PET-OMat-S (machine-learned potential) gives CoRuTa (P63/mmc, hexagonal) (pressurized to 3 GPa) (remark: without LO-TO splitting) a top zone-centre optical mode of 251 cm⁻¹.
SevenNet-l3i5 (machine-learned potential) predicts that ZnCdMnO3 (P-3m1, trigonal) (remark: not the ground state; without LO-TO splitting) has a top zone-centre optical mode of 448 cm⁻¹.